With MACE-MPA-0 (machine-learned potential), we obtain for Mg4SSe3 [R3m] a frequency of the lowest Γ-point optical mode (negative values denote imaginary frequencies) of 44.12 cm-1.